Calculated properties

We ran RPBE ΔSCF on r2SCAN+rVV10 geometries on a C atom (bonded to H and 2 C, and to W of the surface; C-C 1.47 to 1.49 Å, C-surface W 2.11 Å) of intact adsorbed Mo(C6H6)2 on adsorbate-free W (110) facet (coverage 0.88 per nm²) (remark: not checked against measurements; partly dissociated, with a bond stretched by over 18%) and found that its core-level C 1s binding-energy shift (relative to C bonded to H, 2 C and Mo in gaseous Mo(C6H6)2, after adding the adsorbate-free surface's work function) is -1.22 eV.
We ran HSE06 ΔSCF on r2SCAN+rVV10 geometries on a C atom (in C6H17HfN3; bonded to 3 H and N; one of 5 alike) of the adsorbed product of the step O-Hf(NMe2)3* + O → O-Hf(NMe2)2(NMeCH2)* + OH (earlier: Hf(NMe2)4 binds at O-H and loses NMe2 as HNMe2) on hydroxylated monoclinic HfO2 (-111) facet with 2.3 terminal OH and 2.3 μ-OH groups per nm² (coverage 0.76 per nm²) (remark: not checked against measurements; the product may have lower forms) and found that its core-level C 1s binding-energy shift relative to C bonded to 3 H and N in gaseous Hf(NMe2)4, a mean over 8 such atoms is -0.25 eV.
When a C atom (bonded to H and 2 C; one of 5 alike) of intact adsorbed PhSH on dried a-SiO2 with strained, exposed Si atoms and 1.4 free OH groups per nm² (coverage 0.69 per nm²) is calculated with HSE06 ΔSCF on r2SCAN+rVV10 geometries (remark: not checked against measurements; one small patch, and a learned potential made the glass; the surface is metastable, as it has a lower form), the core-level C 1s binding-energy shift (relative to C bonded to H and 2 C in gaseous PhSH, a mean over 5 such atoms) is 0.50 eV.
When a C atom (bonded to 3 Si at 1.79 to 1.83 Å; 0.0 Å from the defect's centre; 0.9 Å into the 4H-SiC from the interface at the C face (000-1) of 4H-SiC) at a C dangling bond (backed by three Si) (charge -1; 0.9 Å into the 4H-SiC from the interface at the C face (000-1) of 4H-SiC) in a stack of nitrided 4H-SiC/SiO2 stack with (0001) and (000-1) interfaces is calculated with r2SCAN ΔSCF on HSE06 geometries (remark: atoms' shifts narrowly missed their lab check; one small model of the interface), the C 1s CLS vs. the mean BE inside defect-free 4H-SiC is -1.74 eV.
When a C atom (in a molecule with no bond to the surface; bonded to N and 2 C; C-N 1.36 Å, C-C 1.39 to 1.41 Å) of intact adsorbed benzotriazole on Si(100)-(2×1), with one OH and one H on each dimer, and every OH on the same side of the row (coverage 0.85 per nm²) is calculated with PBEsol ΔSCF on r2SCAN+rVV10 geometries (remark: not checked against measurements; the surface is metastable, as it has a lower form), the core-level C 1s binding-energy shift (relative to C bonded to N and 2 C in gaseous benzotriazole, 1.36, 1.39 and 1.41 Å from its heavy neighbours) is -0.60 eV.
When a C atom (in C4H13N2OSn; bonded to 3 H and N; one of 4 alike) of the adsorbed product of the step O-Sn(NMe2)3* + H2O → O-Sn(NMe2)2(OH)* + HNMe2 (earlier: Sn(NMe2)4 binds at O-H and loses NMe2 as HNMe2) on hydroxylated (010) face of beta-Ga2O3 bearing 5.8 terminal and 5.8 bridging OH groups per square nanometer (coverage 0.73 per nm²) is calculated with HSE06 ΔSCF on r2SCAN+rVV10 geometries (remark: not checked against measurements; the product may have lower forms), the C 1s core-level shift (CLS) referenced to C with 3 H and one N as bonded neighbors in the isolated Sn(NMe2)4 molecule is -0.08 eV.
We ran RPBE ΔSCF on r2SCAN+rVV10 geometries on a C atom (bonded to 3 H and Al, and to Ta of the surface) of intact adsorbed AlMe2Cl on bare, distorted (100) surface of cubic TaN (coverage 0.65 per nm²) (remark: not checked against measurements; the thin slab distorts; the surface is metastable, as it has a lower form; the slab is probably too thin, so it may be 0.4 eV off) and found that its C 1s CLS (reference: C bonded to 3 H and Al in AlMe2Cl gas, WF of the adsorbate-free surface added) is -2.07 eV.
We ran r2SCAN ΔSCF on r2SCAN+rVV10 geometries on a C atom (in C8H20N2OTa; bonded to 2 H, N and C; one of 2 alike) of the adsorbed product of the step O-Ta(NtBu)(NEt2)2* + H2O → O-Ta(NtBu)(NEt2)(OH)* + HNEt2 (earlier: Ta(NtBu)(NEt2)3 binds at O-H and loses NEt2 as HNEt2) on hydroxylated (0001) surface of hexagonal La2O3 with 10.0 OH groups per nm² (coverage 0.83 per nm²) (remark: not checked against measurements; one of several forms of this termination; the surface is metastable, as it has a lower form; the product may have lower forms; a little less sure, as it converged slowly) and found that its core-level C 1s binding-energy shift (relative to C bonded to 2 H, N and C in gaseous Ta(NtBu)(NEt2)3, a mean over 6 such atoms) is -1.43 eV and its final-state (screening) part of the C 1s shift (relative to C bonded to 2 H, N and C in gaseous Ta(NtBu)(NEt2)3, a mean over 6 such atoms) is -0.70 eV.
We ran HSE06 ΔSCF on r2SCAN+rVV10 geometries on a C atom (bonded to H, 2 C and Ru; C-C 1.42 to 1.44 Å, C-Ru 2.20 Å; one of 4 alike) of intact adsorbed Ru(EtCp)2 on clean Ge(100)-p(2×2) surface with asymmetric dimers (coverage 0.78 per nm²) (remark: not checked against measurements; partly dissociated, with a bond stretched by over 18%) and found that its core-level C 1s binding-energy shift (relative to C bonded to H, 2 C and Ru in gaseous Ru(EtCp)2, a mean over 4 such atoms) is 0.08 eV.
When As on Si's site next to P on Si's site in 4H-SiC (space group P63mc) (4H polytype, charge 0, on the Si site with 4 C at 1.88 to 1.89 Å and the Si site with 4 C at 1.89 to 1.90 Å, atom: C with 1 P at 1.67 Å and 2 Si at 1.83 Å, 1.7 Å from the defect) is calculated with HSE06 ΔSCF on r2SCAN geometries (remark: such values missed their lab check), the C 1s binding energy shift with respect to the corresponding site in the pristine bulk is -1.03 eV and the C 1s binding energy minus its site-averaged value in the defect-free lattice is -1.05 eV.
We ran PBEsol ΔSCF on r2SCAN+rVV10 geometries on a C atom (bonded to 2 H and C, and to 2 Ru of the surface) of intact adsorbed C2H2 on Ru(0001) fully covered with fcc-site H (coverage 0.99 per nm²) (remark: not checked against measurements; at best metastable, as a reacted form is lower; a bond of the surface opens) and found that its vacuum-referenced C 1s binding-energy shift ΔEb (adsorbate-free work function φ added) from C attached to H and C in gaseous C2H2 is -2.38 eV.
When a C atom (in C6H18N3Si; bonded to 3 H and N; 3.3 Å above the adsorbate-free surface's top heavy atom) of reacted SiH(NMe2)3 (split into C6H18N3Si (on Pd) and H (on Pd)) on adsorbate-free Pd (111) facet (coverage 0.95 per nm²) is calculated with RPBE ΔSCF on r2SCAN+rVV10 geometries (remark: not checked against measurements; other products may be lower), the ΔBE(C 1s) vs. C bonded to 3 H and N in SiH(NMe2)3(g) (adsorbate-free surface work function added) is -0.74 eV.
When a C atom (in C2H5Zn; bonded to 3 H and C) of reacted ZnEt2 (split into C2H5Zn (on Ta) and C2H5 (on Ta)) on adsorbate-free Ta (110) facet (coverage 0.81 per nm²) is calculated with r2SCAN ΔSCF on r2SCAN+rVV10 geometries (remark: not checked against measurements; other products may be lower; a charge-transfer final state, so the main line may lie higher), the C 1s core-level shift vs. C bonded to 3 H and C in gaseous DEZ (adsorbate-free surface work function added) is -1.17 eV and the final-state (screening) part of the C 1s shift (relative to C bonded to 3 H and C in gaseous ZnEt2, after adding the adsorbate-free surface's work function) is -1.72 eV.
We ran PBEsol ΔSCF on r2SCAN+rVV10 geometries on a C atom (in C4H12NSi; bonded to 3 H and C; one of 2 alike) of the adsorbed product of the step O-H* + SiH2(NEt2)2 → O-SiH2(NEt2)* + HNEt2 on hydroxylated anatase TiO2(001) at a terminal OH coverage of 4.7 nm⁻² (coverage 0.78 per nm²) (remark: not checked against measurements; the real surface's full reconstruction is left out; the product may have lower forms) and found that its shift in C 1s core-electron binding energy from that of C bonded to 3 H and C in gas-phase SiH2(NEt2)2 is -0.41 eV.
When a C atom (bonded to 2 H and C, and to Cu of the surface; one of 2 alike) of intact adsorbed C2H4 on adsorbate-free Cu (100) facet (coverage 0.99 per nm²) is calculated with RPBE ΔSCF on r2SCAN+rVV10 geometries (remark: not checked against measurements), the C 1s binding energy shift with respect to C bound to 2 H and another C in gaseous C2H4 (adsorbate-free surface's work function added) is -2.37 eV.
When a C atom (bonded to H and 2 C; C-C 1.38 to 1.41 Å) of intact adsorbed Pt(MeCp)Me3 on bare GaN(10-10) (coverage 1.01 per nm²) is calculated with HSE06 ΔSCF on r2SCAN+rVV10 geometries (remark: not checked against measurements; partly dissociated, with a bond stretched by over 18%; at best metastable, as a reacted form is lower), the core-level C 1s binding-energy shift (relative to C bonded to H, 2 C and Pt in gaseous Pt(MeCp)Me3, 1.42, 1.43 and 2.33 Å from its heavy neighbours) is -1.05 eV.